Computed values

Y3AsS2 (#166) by r²SCAN → net magnetic moment 0.00 μB per atom
NaGaI3Br (#14) by r²SCAN+rVV10 → net magnetic moment 0.00 μB per atom